Calculated properties

HSE06 hybrid DFT run on orthorhombic Mg₁₅CaO₁₆ [Cmmm] finished: V/N = 9.6 Å³ per atom
r2SCAN meta-GGA run on tetragonal BiAlRu₃Ti₃Na [I4̄m2] finished: crystallographic density Dx = 7.23 g cm⁻³, decomposition energy (negative if stable) = 43 meV/atom, cohesive energy Ec = 5.11 eV per atom, DOS at EF = 0.42 per eV per atom
r2SCAN meta-GGA run on Ba4Sb6O19 [Pn-3] finished: V/N = 15.4 Å³ per atom
r2SCAN meta-GGA run on rock-salt hafnium carbide [Fm3̄m] finished: V/N = 12.5 Å³ per atom
r²SCAN+rVV10 run on LiMg2InO4 [I-4m2] finished: formation energy per atom = -2.47 eV per atom
r2SCAN meta-GGA run on monoclinic TiHf₅N₆ [C2/m] finished: V/N = 11.3 Å³ per atom
PBE0 run on cubic pyrochlore calcium pyrotantalate finished: formation energy per atom = -3.16 eV per atom
HSE06 hybrid DFT run on monoclinic ErSiBO₅ [P2₁/c] (remark: 4f levels left out) finished: calculated lowest direct bandgap = 7.47 eV
the study of a defect in DD-RSH-CAM (with r²SCAN's lattice and size correction) run on orthorhombic HfPbS₃ [Pnma], S vacancy finished: donor level below the CBM (DD-RSH-CAM) = 0.76 eV, distance of the deepest V_S defect level from a band edge, calculated with DD-RSH-CAM = 0.86 eV
r2SCAN meta-GGA run on Li4BaSrCaSi2N6 [P1], (01-1) surface (remark: may be polar) finished: surface energy σ = 0.83 J m⁻²
r2SCAN meta-GGA run on orthorhombic In₂₀Nb₇Zr [Amm2] finished: formation energy per atom = -0.17 eV per atom
r2SCAN meta-GGA run on NaCl-type praseodymium nitride, no spin finished: crystallographic density Dx = 7.25 g cm⁻³; vs experiment: PrN (cubic, Fm-3m): density = 7.46 g/cm³ (298 K)
r2SCAN meta-GGA run on orthorhombic TiGeO₄ [Cmmm] finished: high-frequency dielectric constant ε∞ (r2SCAN) = 5.38
a learned potential, on a structure that the potential relaxed and DFT didn't run on Cu7In2Sn4Sb2 [P-3m1] finished: volume after relaxation with a machine-learning interatomic potential instead of DFT = 19.07 Å³ per atom, energy of formation ΔEf from a machine-learned interatomic potential at the geometry optimized with that potential rather than DFT = -0.008 eV per atom, energy relative to competing phases from a machine-learning potential, on a geometry optimized with the potential but not with DFT = 82 meV/atom
HSE06 hybrid DFT run on triclinic CaN₉ [P1̄] finished: calculated band gap = 0.00 eV
r2SCAN meta-GGA run on orthorhombic Sc₇SrAs₄S₄ [Pmmm] finished: V/N = 20.2 Å³ per atom
r²SCAN+rVV10 run on rhombohedral AlBaC [R3̄m], (011̄5) facet finished: surface energy σ = 0.57 J m⁻²
the study of adsorption in HSE06+D4 (starting from r²SCAN's structures) run on hexagonal Cu₅S₃ [P6₃/mmc], (0001) facet finished: HSE06-D4 Ead of H = 0.08 eV
r²SCAN+rVV10 run on cubic VNb₃ [Fm3̄m] finished: shear modulus of elasticity = 41 GPa, modulus of elasticity = 114 GPa
RPA, on RPBE's structures run on tetragonal AuPdCa₂ [P4/mmm], (110) facet, sites: 2 (remark: relaxed again to a volume 8% larger than its try's) finished: RPA adsorption energy of H = -0.31 eV, RPA adsorption energy of CO = -0.33 eV, RPA relative adsorption energy Ead(H) − Ead(CO) = 0.02 eV
r²SCAN+rVV10 run on triclinic Al₈O₇Cl₈ [P1̄] finished: crystallographic density Dx = 2.89 g cm⁻³, decomposition energy (negative if stable) = 66 meV/atom, cohesive energy Ec = 5.13 eV per atom
r2SCAN meta-GGA run on orthorhombic lutetium borate [Pnma] finished: incompressibility = 149 GPa
r2SCAN meta-GGA run on tetragonal AlCr₂ [I4/mmm] finished: V/N = 13.3 Å³ per atom
r²SCAN+rVV10 run on triclinic Sn₅Zn₁₂Si₇N₂₄ [P1], (21̄0) facet (remark: may be polar) finished: surface energy σ = 2.02 J m⁻²